At the ωB97M-V//r2SCAN+rVV10 level, the reaction [C4H9O3P]H* + Hf(MeCp)2Me(OMe) → [C4H9O3P]Hf(MeCp)2(OMe)* + CH4 (Hf(MeCp)2Me(OMe) = methoxo(methyl)bis(methylcyclopentadienyl)hafnium) at a full inhibitor layer of butylphosphonic acid (bound by BuPO3H2 + OH* → PC4H10O3* + H2O; 3.4 per nm²), less one molecule per cell, on amorphous SiO2 film surface with an areal OH density of 4.1/nm² (1.45 nm² cell) (remark: not checked against measurements; from a constrained structure, not a true saddle; one patch of a glass that a learned potential made; the slab has a lower form; the true top may be higher) shows an apparent barrier (transition state vs. separated reactants) of -0.48 eV and an energy barrier with respect to the adsorbed state of 0.52 eV.

According to rev-vdW-DF2//r2SCAN+rVV10, the reaction O-H* + Hf(NMe2)4 → O-Hf(NMe2)3* + HNMe2 (Hf(NMe2)4 = tetrakis(dimethylamido)hafnium) at a full inhibitor layer of acetylacetone (enol) (bound by Hacac + OH* → C5H7O2* + H2O; 3.6 per nm²) on amorphous Al2O3 film surface with an areal OH density of 7.2/nm² (1.11 nm² cell) (remark: not checked against measurements; from a constrained structure, not a true saddle; one patch of a glass that a learned potential made; the slab has a lower form) has an apparent barrier (transition state vs. separated reactants) of 1.32 eV and an energy barrier with respect to the adsorbed state of 1.90 eV.

At the optB88-vdW//r2SCAN+rVV10 level, the reaction Mo(C6H6)2 → Mo(C6H6)* + C6H6* at a full inhibitor layer of butanethiol (bound by BuSH → C4H9* + S* + ½ H2; 2.7 per nm²) on pristine W(110) (1.48 nm² cell) (remark: not checked against measurements; a structure isn't fully relaxed; from a constrained structure, not a true saddle; the inhibitors move aside, over an unknown barrier) shows an apparent barrier (transition state vs. separated reactants) of 1.20 eV and a change in transition-state energy due to the inhibitor (inhibited − uninhibited, most favorable site on each) of 3.98 eV.

At the HSE06-D3(BJ)//r2SCAN+rVV10 level, the reaction [CHO2]* + HfCp(NMe2)3 → NMe2* + [CHO2]Hf(C5H5)(NMe2)2* (HfCp(NMe2)3 = (cyclopentadienyl)tris(dimethylamido)hafnium) at a full inhibitor layer of HCOOH (bound by HCOOH + OH* → CHO2* + H2O; 6.7 per nm²), less one molecule per cell, on amorphous HfO2 with 6.7 OH per nm² (1.19 nm² cell) (remark: not checked against measurements; from a constrained structure, not a true saddle; one patch of a glass that a learned potential made; the top may be a constrained point on the way into the layer) shows an apparent barrier (transition state vs. separated reactants) of -0.42 eV.

At the rev-vdW-DF2//r2SCAN+rVV10 level, the reaction Ru(EtCp)2 → C14H17Ru* + H* (by C-H scission; Ru(EtCp)2 = bis(ethylcyclopentadienyl)ruthenium) at a full inhibitor layer of butanoic acid (bound by nPrCOOH → C4H7O2* + ½ H2; 6.3 per nm²), less one molecule per cell, on pristine Ru(0001) (1.57 nm² cell) (remark: not checked against measurements; an unconfirmed saddle; the inhibitors move aside, over an unknown barrier) shows an apparent barrier (transition state vs. separated reactants) of 2.07 eV, an energy barrier with respect to the adsorbed state of 2.50 eV and a change in transition-state energy due to the inhibitor (inhibited − uninhibited, most favorable site on each) of 3.90 eV.

At the HSE06-D3(BJ)//r2SCAN+rVV10 level, the reaction Ru(C6H6)(chd) → Ru(C6H6)* + chd (Ru(C6H6)(chd) = (benzene)(1,3-cyclohexadiene)ruthenium) at a full inhibitor layer of acetic acid (bound by AcOH + NH2* → C2H3O2* + NH3; 4.3 per nm²) on amorphous Si3N4 with 4.3 NH2 and 4.3 NH per 100 Å² of surface (1.16 nm² cell) (remark: not checked against measurements; from a constrained structure, not a true saddle; its edge-sharing tetrahedra may be unusually reactive; one patch of a glass that a learned potential made; the constraint may raise the top; the slab has a lower form; the true top may be higher) shows an apparent barrier (transition state vs. separated reactants) of 3.05 eV, an energy barrier with respect to the adsorbed state of 3.91 eV and a change in transition-state energy due to the inhibitor (inhibited − uninhibited, most favorable site on each) of 1.39 eV.